Sr5Ca3Mn6Fe2O24 in Pm, no. 6 was studied in r²SCAN+U, where its d_NN(Mn–O) equals 1.88 Å, its d_NN(Fe–O) equals 1.89 Å, its d_NN(Ca–O) equals 2.38 Å and its d_NN(Sr–O) equals 2.46 Å.
K2MgPa2Se6 in C2/m, no. 12 was studied in r²SCAN+rVV10 shifted to the HSE06 gap, where its calculated absorption threshold measured from the band-gap energy equals 0.02 eV, its E_onset (direct absorption, α = 10/μm) equals 4.32 eV, its α_direct at λ = 589 nm equals 0.00 per μm and its photovoltaic efficiency limit of a 0.5 μm film from direct optical transitions equals 13.2 %.
Within DFT-r2SCAN, CuPtPS2 in Cmc21 is found to have a stiffness matrix element C44 of 35.8 GPa, a stiffness matrix element C55 of 55.2 GPa and a stiffness matrix element C66 of 58.8 GPa.
Within DFT-r2SCAN, CaRu2Sb3 in Cmcm, no. 63 is found to have a real part of the dielectric function at 633 nm of 8.0 and an imaginary part of the dielectric constant at a wavelength of 633 nm of 17.
Within r²SCAN+rVV10, RbHgUCl6 in P-31c, no. 163 is found to have a number of electrons in occupied 4p states per Rb atom of 6.0, an occupied Rb 4p band center relative to the valence band maximum of -10.58 eV, a number of electrons in occupied 5d states per Hg atom of 10, an occupied Hg 5d band center relative to the valence band maximum of -4.22 eV, a number of electrons in occupied 6d states per U atom of 2.4 and a number of electrons in occupied 5f states per U atom of 2.7.
KLiPuCl5 in C2/c, no. 15 was studied in r²SCAN+rVV10 shifted to the HSE06 gap, where its RI (long-wavelength limit) equals 1.62, its high-frequency dielectric constant equals 2.63, its refractive index n (λ = 589 nm) equals 1.64, its optical anisotropy Δn in the long-wavelength limit equals 0.012, its birefringence at 589 nm equals 0.009 and its Abbe number equals 45.
C12H12AgN3O3S in P-1, no. 2 was studied in r²SCAN+rVV10, where its average QTAIM charge of Ag equals 0.58 e, its average QTAIM charge of C equals 0.15 e, its average QTAIM charge of O equals -0.58 e, its average QTAIM charge of N equals -0.59 e, its average QTAIM charge of H equals 0.09 e and its average QTAIM charge of S equals 0.02 e.
Within DFT-r2SCAN, antiperovskite Y3InC is found to have an elastic shear modulus of 70.0 GPa, an elastic modulus (E) of 164 GPa, a transverse contraction ratio of 0.17, a crystal density of 5.49 g/cm³, a K of 83.1 GPa and an elastic anisotropy index Aᵁ of 0.02.
Within DFT-r2SCAN, HfNiSi in Pnma is found to have an atomic volume of 14.4 Å³ per atom.
Within r²SCAN+rVV10, Ba2H2O in Ibam, no. 72 is found to have an atomic volume of 23.6 Å³ per atom.
Within DFT-HSE06, BeAlH5 in C2/c, no. 15 is found to have a calculated min. direct gap of 5.34 eV and a calculated band gap in the presence of spin-orbit coupling of 4.81 eV.
Within DFT-r2SCAN, GdOs2B2 in Fddd is found to have an electric field gradient V_zz at Gd of -12.4 ×10²¹ V/m², an EFG asymmetry parameter η at the Gd site of 0.57, an abs(C_Q) for Gd of 382 MHz, a highest-frequency Gd NQR line of 201 MHz, an electric field gradient V_zz at B of -1.40 ×10²¹ V/m² and an EFG asymmetry parameter η at the B site of 0.62.
Ag2ZnO2 in P4_32_12, no. 96 was studied in DFT-r2SCAN, where its splitting of the top two valence bands equals 0.18 eV.
Within DFT-r2SCAN, MnPdAu in Cm, no. 8 is found to have a net magnetic moment μ of 0.00 μB/atom.
AgCoScCl6 in P-31c was studied in r²SCAN+U shifted to the HSE06 gap, where its E_onset (direct absorption, α = 1/μm) equals 3.85 eV, its calculated absorption threshold measured from the band-gap energy equals 0.04 eV, its E_onset (direct absorption, α = 10/μm) equals 4.65 eV, its α_direct at λ = 589 nm equals 0.00 per μm and its photovoltaic efficiency limit of a 0.5 μm film from direct optical transitions equals 0.1 %.
Within DFT-r2SCAN, Pt6Cu5Si in Cmmm, no. 65 is found to have an imaginary part of the interband dielectric function at 3 eV of 13 and an imaginary part of the interband dielectric function at 5 eV of 6.0.
La2Mg2In3 in Cmcm, no. 63 was studied in DFT-r2SCAN, where its d_NN(In–In) equals 2.78 Å, its d_NN(Mg–In) equals 2.87 Å and its d_NN(La–In) equals 3.40 Å.
Within DFT-r2SCAN, Gd3Cu4Sn4 in Immm, no. 71 is found to have a fractional change in magnetic moment per fractional change in volume of 0.02 and a K of 86.8 GPa.
YSc2Ir in Cmcm, no. 63 was studied in DFT-r2SCAN, where its atomic volume equals 23.2 Å³ per atom.
TaV2B4 in Immm, no. 71 was studied in DFT-r2SCAN, where its electric field gradient V_zz at Ta equals 7.60 ×10²¹ V/m², its EFG asymmetry parameter η at the Ta site equals 0.19, its abs(C_Q) for Ta equals 583 MHz, its highest-frequency Ta NQR line equals 124 MHz, its electric field gradient V_zz at V equals -1.83 ×10²¹ V/m² and its EFG asymmetry parameter η at the V site equals 0.39.
Sc3CSeF in P2_1/m, no. 11 was studied in DFT-r2SCAN, where its imaginary part of the interband dielectric function at 3 eV equals 6.3 and its imaginary part of the interband dielectric function at 5 eV equals 7.7.
BaMg2CrN4 in Pmn2_1, no. 31 was studied in DFT-r2SCAN, where its average QTAIM charge of Ba equals 1.40 e, its average QTAIM charge of Mg equals 1.69 e, its average QTAIM charge of Cr equals 1.83 e and its average QTAIM charge of N equals -1.66 e.
MgHf4Zn5 in P4/mmm was studied in DFT-r2SCAN, where its Fermi-level density of states g(E_F) in the presence of SOC equals 0.33 per eV per atom and its spin-orbit-corrected cohesive energy E_coh equals 3.50 eV per atom.
Cs2NaYbCl6 in Fm-3m, no. 225 was studied in r²SCAN+rVV10, where its ΔE_hull equals 0.0 meV per atom, its cohesive energy of the solid equals 3.71 eV per atom, its crystal density equals 3.79 g/cm³ and its formation energy E_f calculated with spin–orbit coupling (SOC) equals -2.443 eV per atom.